Computed values

Within DFT (PBEsol), TiSi3O8 (P3m1) (+4.5% biaxial strain in the (10-10) plane) is found to have a harmonic average of the effective mass of holes over crystal directions of 1.413 m0, a strain energy of 43.65 meV per atom and an average in-plane normal stress (+ tensile, − compressive) of 8.385 GPa.
Within DFT (PBEsol), SnGe3O8 (P2) is found to have a lowest zone-centre optic mode frequency (negative when imaginary) of 160.4 cm⁻¹, a relative permittivity ε_r (electronic contribution, averaged over directions) of 4.656 and a directionally averaged long-wavelength refractive index of 2.158.